Computed values

Within LAK ΔSCF on r2SCAN geometries, an O atom (neighbours Ga at 1.88 Å (which has 4 O), In at 2.13 Å (5 O), In at 2.17 Å (6 O); 2.78 Å from the defect) at an O vacancy (charge +2; the missing O was bonded to 2 In, 1 Ga and 1 Zn; nearest metals In at 2.0 Å, Zn at 2.0 Å, In at 2.4 Å, Ga at 2.6 Å and Ga at 3.6 Å) in In-Ga-Zn oxide (amorphous, 2:3:1 metal atomic ratio) (remark: not checked against measurements; a learned potential made the glass; without the cell's charged background, about 0.2 eV higher per unit of positive charge) is found to have a core-level O 1s binding-energy shift (relative to its element's mean in the defect-free film) of -0.26 eV.